Computed values

We ran HSE06 on r2SCAN+rVV10 geometries on a free-standing (111) film of 2 cation layers cut from polar orthorhombic (Pca21) ZrO2 (polar axis c, in-plane lattice relaxed, with areas as cut, bare, faces named by its polarization as cut) (remark: not checked against measurements) and found that its energy of the crystal that it was cut from relative to the bulk monoclinic (P21/c) phase is 62.7 meV per cation.

When a free-standing (101) film of 5 cation layers cut from tetragonal (P42/nmc) HfO2 (indexed on a 3.6 × 3.6 × 5.2 Å cell, with 4 × (O added as a peroxide) on each face per 45 Å² cell) is calculated with r2SCAN on r2SCAN+rVV10 geometries (remark: not checked against measurements), the energy of the crystal that it was cut from relative to the bulk monoclinic (P21/c) phase is 147.5 meV per cation.

We ran one-shot HSE06 on r2SCAN+rVV10 orbitals and geometries on a Pca2_1 Hf<sub>0.5</sub>Zr<sub>0.5</sub>O<sub>2</sub> (001) slab in vacuum (3 cation layers) (polar axis c, Hf and Zr in alternate planes, 1×2 cell, with 1 × (O²⁻ added on the positive face and O²⁻ taken off on the negative face) per 53 Å² cell, faces named by its polarization as cut) (remark: not checked against measurements) and found that its energy of the crystal that it was cut from relative to the bulk monoclinic (P21/c) phase is 66.7 meV per cation.